{"compound": "product complex for the gas-phase ligand-exchange reaction SnH2(CH3)2 + AlH3 → SnH3(CH3) + AlH2(CH3)", "system": "calculated as a singlet", "method": "ωB97X-D3(BJ)", "Al-C distance (bond that the reaction forms) [Å]": 1.96, "Al-C Mayer bond order (bond that the reaction forms)": 1.07}